At the optB88-vdW//r²SCAN+rVV10 level, the reaction MoOCl4 → MoOCl4* (with its Mo=O added across a bond of the surface's Si, which opens) on SiO2(101) in the α-cristobalite phase functionalized with Si-H groups at 4.9 nm⁻² (1.63 nm² cell) (remark: r2SCAN+rVV10 missed its lab check on barriers) shows an activation barrier (from the adsorbed state) of 1.50 eV and a transition-state energy (relative to the separated reactants) of 0.88 eV.
According to ωB97M-V//r²SCAN+rVV10 with a CCSD(T) cluster correction, the etch step (*Si)SiH3 + HF(g) → *SiH + SiH3F(g) (HF breaking the last Si-Si back bond) on Si(111) with every top Si atom bearing a single H (1.15 nm² cell) (remark: r2SCAN+rVV10 missed its lab check on barriers) has an activation barrier (from the adsorbed state) of 1.77 eV, a transition-state energy (relative to the separated reactants) of 1.65 eV and a reverse barrier (from the adsorbed products) of 2.73 eV.